Simulation summary

La2LuScO6 [P3m1] by DFT (r2SCAN) (remark: doubtful: the cell and its end members may not have kept one structure) → mixing enthalpy with respect to P3m1 LaLuO3 and P3m1 LaScO3 4.140 meV per atom